Crystal	System	Method	Remark	Result
OH-terminated α-cristobalite SiO₂(101) with 4.9 OH nm⁻² as single silanols	reaction O-SiH2(NEt2)* + NH3 → O-SiH(NH2)(NEt2)* + H2 (co-reactant's ligand exchange; following O-H* + SiH2(NEt2)2 → O-SiH2(NEt2)* + HNEt2; the grafted Si is bonded to one O of the surface), 1.63 nm² cell	r²SCAN+rVV10	-	ΔZPE‡ relative to the adsorbed pre-reaction complex -0.09 eV; vibrational zero-point contribution to the saddle-point energy relative to the reactants at infinite separation 0.02 eV; ZPE contribution to the adsorption energy of the intact reactant 0.10 eV; vibrational zero-point energy of the separated products relative to the separated reactants -0.14 eV
a-Si₃N₄ (4.3 F nm⁻², 4.3 NH nm⁻²)	etch step (*N)SiF3 + CH3F(g) → *N(CH3) + SiF4(g) (CH3F breaking the last Si-N back bond; once the site has reacted with 2 HF), at the Si that starts bonded to F at 1.57, F at 1.58, F at 1.58 and N at 1.67 Å, whose 1.67 Å bond breaks, 1.16 nm² cell	r²SCAN+rVV10	one patch of a glass that a learned potential made; one site of one small amorphous model; the surface is metastable, as it has a lower form	vibrational zero-point correction to ΔE‡ with respect to the pre-reaction adsorption complex -0.05 eV; transition-state ZPVE relative to that of the separated reactants -0.02 eV; change in zero-point energy upon adsorption, before reaction 0.03 eV
bare p(2×2) reconstruction of Ge(100), dimers buckled	reaction ZrCp(NMe2)3 → Zr(C5H5)(NMe2)2* + NMe2* (dissociative adsorption), 1.28 nm² cell	r²SCAN+rVV10	the saddle covers only a later part of the step	zero-point-energy correction to the energy barrier from the initial state of the path -0.02 eV; change in the transition-state energy on including ZPE, versus separated reactants 0.05 eV